Calculated properties

* zinc-blende ZnS in F-43m, Ag on Zn's site next to interstitial H, charge 0, atom: S with 3 Zn at 2.29 to 2.31 Å and 1 Ag at 2.42 Å, 2.4 Å from the defect: PBEsol ΔSCF on r²SCAN geometries (remark: such values missed their lab check, which had only other elements) core-level S 2p binding-energy shift (relative to the perfect crystal) -0.29 eV
* 2H-WS2 in P63/mmc, vacancy of S next to a vacancy of W, 2H polytype, at the measured lattice, charge -2, atom: S with 2 W at 2.34 to 2.38 Å, 2.4 Å from the defect: PBEsol ΔSCF on r²SCAN geometries (remark: such values missed their lab check, which had only other elements; the ground state's spin is unsure) core-level S 2p binding-energy shift (relative to the perfect crystal) -2.01 eV